When a Zr dopant on a La site in tetragonal Zn₂YLaAs₂O₂ [P4mm] is calculated with r2SCAN with HSE06 band edges (remark: further charges may be stable), the (0/+1) charge transition level above the VBM is 1.34 eV and the (0/+1) charge transition level below the CBM is 0.23 eV.